DFT results

formula  symmetry  case  method  remark  result
t-hafnium oxide  -  biaxially strained by -3% in the (110) plane, cell otherwise fixed  revPBE  -  energy relative to the unstrained structure 29.19 meV per atom; average in-plane stress (tensile positive) -14.44 GPa
Al₂CaGe₂  P-3m1, No. 164  uniaxial ε_[0001] = +1.6%, ε⊥ = 0  PET-OMAD-S (machine-learned potential)  -  energy relative to the unstrained structure 1.601 meV per atom; stress along the uniaxial loading direction (positive for tension) 1.485 GPa
wurtzite ZnO  P63mc  +2% uniaxial strain along [0001], other dimensions held  Tersoff (force field)  -  energy relative to the unstrained structure 3.197 meV per atom; stress along the uniaxial loading direction (positive for tension) 4.333 GPa
GaAl2AsSb2  P3m1  -1% biaxial strain in the (11-20) plane  DFT-PBE  -  energy relative to the unstrained structure 2.043 meV per atom; average in-plane stress (tensile positive) -1.146 GPa
CdF₄Zn  -  2D slab, uniaxial strain of +3.6% parallel to the shortest primitive vector, no Poisson relaxation  DFT-PBEsol  -  energy relative to the unstrained structure 5.163 meV per atom; uniaxial membrane stress (negative in compression) 1.581 N/m
cadmium diarsenide  I4₁22, No. 98  under biaxial strain of +3% in the (001) plane  DFT-PBEsol  -  energy relative to the unstrained structure 7.991 meV per atom; average in-plane stress (tensile positive) 1.753 GPa
CHf₄N₄Zr  R3m, No. 160  biaxially strained by +2% in the (0001) plane, cell otherwise fixed  DFT-PBE  doubtful  energy relative to the unstrained structure 17.01 meV per atom
zinc metasilicate  C2/m, No. 12  uniaxial ε_[010] = +3%, ε⊥ = 0  DFT-PBE  -  energy relative to the unstrained structure 8.010 meV per atom; stress along the uniaxial loading direction (positive for tension) 8.838 GPa
AsGa₄PSb₂  Pm, No. 6  -2.4% [100] uniaxial strain  SevenNet-l3i5 (machine-learned potential)  -  energy relative to the unstrained structure 2.352 meV per atom; stress along the uniaxial loading direction (positive for tension) -1.205 GPa
TaW₇  C2/m, No. 12  biaxially strained by -2.25% in the (001) plane, cell otherwise fixed  EAM (force field)  -  energy relative to the unstrained structure 37.14 meV per atom; average in-plane stress (tensile positive) -17.40 GPa
PZT 50/50  R3m, No. 160  -1% [0001] uniaxial strain  PET-MAD-S 1.6 (machine-learned potential)  -  energy relative to the unstrained structure 0.739 meV per atom; stress along the uniaxial loading direction (positive for tension) -1.731 GPa
SnSi2O6  C2  -2.25% biaxial strain in the (001) plane, other dimensions held  CHGNet 0.3.0 (machine-learned potential)  -  energy relative to the unstrained structure 1.656 meV per atom; average in-plane stress (tensile positive) -0.876 GPa
wurtzite aluminum nitride  -  under biaxial strain of -1.5% in the (11-20) plane  DFT-PBE  -  energy relative to the unstrained structure 5.964 meV per atom; average in-plane stress (tensile positive) -5.882 GPa
tetragonal zircon bismuth vanadate  I4₁/amd, No. 141  under biaxial strain of +2.4% in the (001) plane  DFT-PBE  -  energy relative to the unstrained structure 7.353 meV per atom; average in-plane stress (tensile positive) 3.258 GPa
Mo₂TaW₂  Cm, No. 8  under +1.12% shear between [010] and [100]  EAM (force field)  -  energy relative to the unstrained structure 0.784 meV per atom; τ 1.387 GPa
CuPt-ordered AsGa₂P  -  +1% [11-20] uniaxial strain  DFT-PBE  -  energy relative to the unstrained structure 0.731 meV per atom; stress along the uniaxial loading direction (positive for tension) 1.139 GPa